DFT results

## Cu2Ta4O11 [C2/c, monoclinic]
r²SCAN+U results
formation energy: -2.7 eV per atom